* Lu2AlSi2 in Immm, no. 71: DFT (r2SCAN) interband ε2 (3 eV) 17, interband ε2 (5 eV) 10
* ScMgPdPt in F-43m, no. 216: DFT (r2SCAN) interband ε2 (3 eV) 7.2, interband ε2 (5 eV) 8.4
* BaPdAl4 in Pmma, no. 51: DFT (r2SCAN) interband ε2 (0.5 eV) 40, interband ε2 (0.75 eV) 38, interband ε2 (1 eV) 29, interband ε2 (1.25 eV) 29, interband ε2 (1.5 eV) 31, interband ε2 (2 eV) 21
* WMo in Imma, no. 74: DFT (r2SCAN) interband ε2 (3 eV) 24, interband ε2 (5 eV) 27
* HfPtCuZn in F-43m: DFT (r2SCAN) interband ε2 (0.5 eV) 55, interband ε2 (0.75 eV) 26, interband ε2 (1 eV) 31, interband ε2 (1.25 eV) 33, interband ε2 (1.5 eV) 22, interband ε2 (2 eV) 8.4
* Mg6Pd2Ag in P-3m1, no. 164: DFT (r2SCAN) interband ε2 (3 eV) 6.8, interband ε2 (5 eV) 2.8
* Co2PdPt in Cmmm, no. 65: DFT (r2SCAN) interband ε2 (3 eV) 13, interband ε2 (5 eV) 5.9
* Ba2MgPt3Sb4 in P-4m2, no. 115: r2SCAN+rVV10 interband ε2 (3 eV) 10, interband ε2 (5 eV) 7.5
* Sc4InC2Sb in P-6m2, no. 187: DFT (r2SCAN) interband ε2 (3 eV) 8.1, interband ε2 (5 eV) 8.4
* HfNi4Zn in F-43m, no. 216: DFT (r2SCAN) interband ε2 (0.5 eV) 137, interband ε2 (0.75 eV) 58, interband ε2 (1 eV) 43, interband ε2 (1.25 eV) 47, interband ε2 (1.5 eV) 34, interband ε2 (2 eV) 16
* Nb12IrGa3 in Pmmm: DFT (r2SCAN) interband ε2 (0.5 eV) 148, interband ε2 (0.75 eV) 68, interband ε2 (1 eV) 51, interband ε2 (1.25 eV) 48, interband ε2 (1.5 eV) 38, interband ε2 (2 eV) 32
* KNb4O5F in P4/mmm: DFT (r2SCAN) interband ε2 (0.5 eV) 5.1, interband ε2 (0.75 eV) 3.5, interband ε2 (1 eV) 2.7, interband ε2 (1.25 eV) 3.3, interband ε2 (1.5 eV) 7.8, interband ε2 (2 eV) 13
* MgRhPtIn in F-43m: DFT (r2SCAN) interband ε2 (0.5 eV) 39, interband ε2 (0.75 eV) 26, interband ε2 (1 eV) 21, interband ε2 (1.25 eV) 19, interband ε2 (1.5 eV) 17, interband ε2 (2 eV) 13
* Ba2Ni4Ga3Sn in P-4m2: DFT (r2SCAN) interband ε2 (0.5 eV) 66, interband ε2 (0.75 eV) 52, interband ε2 (1 eV) 36, interband ε2 (1.25 eV) 27, interband ε2 (1.5 eV) 20, interband ε2 (2 eV) 13
* AgZnAl2 in R-3m, no. 166: DFT (r2SCAN) interband ε2 (3 eV) 14, interband ε2 (5 eV) 2.5
* Ca2PdP2 in C2/m, no. 12: DFT (r2SCAN) interband ε2 (0.5 eV) 2.4, interband ε2 (0.75 eV) 1.6, interband ε2 (1 eV) 4.9, interband ε2 (1.25 eV) 7.9, interband ε2 (1.5 eV) 8.5, interband ε2 (2 eV) 8.6